non-crystalline InGaZnO4, O atom (bonded to 2 In and 1 Ga; 3.01 Å from the defect) at an O vacancy holding one H (charge +1; as H on metal; the missing O was bonded to 3 In and 1 Ga; nearest metals In at 2.2 Å, Ga at 2.3 Å, In at 2.3 Å, In at 2.7 Å and Ga at 3.6 Å) by r2SCAN (remark: not checked against measurements; a learned potential made the glass; without the cell's charged background, about 0.2 eV higher per unit of positive charge; with the core hole its sign may differ) => initial-state ΔBE(O 1s) vs. the O mean in the defect-free film -0.35 eV, initial-state contribution to the O 1s binding energy shift, referenced to the same atom with no defect present -0.01 eV